Simulation summary

Within PBEsol ΔSCF on r²SCAN+rVV10 geometries, an N atom (bonded to 2 C and Al) of intact adsorbed Al(NMe2)3 on amorphous SiO2 with 4.1 OH groups/nm² (coverage 0.69 per nm²) (remark: its lab check passed, but had no case like this; one small patch, and a learned potential made the glass; the surface is metastable, as it has a lower form; at best metastable, as a reacted form is lower) is found to have a N 1s binding energy (referenced to the vacuum level of the adsorbate-free surface, calibrated to one measured line) of 403.42 eV.

Within HSE06 ΔSCF on r²SCAN+rVV10 geometries, a surface N atom (bonded to 2 H and Si, and to Nb of the adsorbate; donating an H bond to N; 0.1 Å above the adsorbate-free surface's top heavy atom) beside intact adsorbed NbCl5 on β-Si3N4(0001) surface with 6.0 NH2 and 6.0 NH groups per nm² (coverage 0.67 per nm²) (remark: its lab check passed, but had no case like this) is found to have a N 1s binding energy (referenced to the vacuum level of the adsorbate-free surface, calibrated to one measured line) of 402.82 eV and a N 1s CLS relative to the substrate component of 2.39 eV.

Within HSE06 ΔSCF on r²SCAN+rVV10 geometries, a surface N atom (bonded to 2 Al, and to Mo of the adsorbate; 0.1 Å above the adsorbate-free surface's top heavy atom) beside the adsorbed product of the step MoO2Cl2 → MoO2Cl* + Cl* on bare AlN(10-10) (coverage 1.08 per nm²) (remark: its lab check passed, but had no case like this; the product may have lower forms) is found to have a N 1s binding energy (referenced to the vacuum level of the adsorbate-free surface, calibrated to one measured line) of 401.79 eV and a N 1s CLS relative to the substrate component of 0.67 eV.

An N atom (in C11H24N3Zr, which has no bond to the surface; bonded to 2 C and Zr; one of 2 alike) of reacted ZrCp(NMe2)3 (turned into C11H24N3Zr (with H from the slab, with no bond to the surface)) on Ru(0001), with a full layer of H in fcc hollows (coverage 0.99 per nm²) was studied in PBEsol ΔSCF on r²SCAN+rVV10 geometries (remark: its lab check passed, but had no case like this; other products may be lower; the hole is probably overscreened in this small cell; a charge-transfer final state, so the main line may lie higher), where its N 1s BE (vs. EF, one-point calibration to experiment) equals 399.31 eV.

Within HSE06 ΔSCF on r²SCAN+rVV10 geometries, an N atom (in C6H6N; bonded to H and C, and to Hf of the surface; accepting an H bond from O) of the adsorbed product of the step OH* + aniline → NHPh* + H2O on hydroxylated (-111) face of monoclinic-phase HfO2 bearing 2.3 terminal and 2.3 bridging OH groups per square nanometer (coverage 0.76 per nm²) (remark: its lab check passed, but had no case like this; the product may have lower forms) is found to have a N 1s binding energy (referenced to the vacuum level of the adsorbate-free surface, calibrated to one measured line) of 402.49 eV.

Within PBEsol ΔSCF on r²SCAN+rVV10 geometries, an N atom (in C2H6N; bonded to 2 C, and to 2 Mo of the surface) of reacted Ta(NMe2)5 (split into C8H24N4Ta (on Mo) and C2H6N (on Mo)) on bare Mo(110) slab (coverage 0.89 per nm²) (remark: its lab check passed, but had no case like this; other products may be lower) is found to have a N 1s BE (vs. EF, one-point calibration to experiment) of 398.68 eV.

Within r²SCAN ΔSCF on r²SCAN+rVV10 geometries, an N atom (in F2N; bonded to 2 F, and to Ge of the surface) of reacted NF3 (split into F2N (on Ge) and F (on Si)) on dimerized (100) surface of Si0.5Ge0.5 with (2×1) periodicity and one hydrogen atom adsorbed on each dimer atom (coverage 0.82 per nm²) (remark: one random arrangement of the alloy; other products may be lower; less sure, as electrons probably drifted into a level that the hole pulls down) is found to have a N 1s binding energy (referenced to the vacuum level of the adsorbate-free surface, calibrated to one measured line) of 406.39 eV.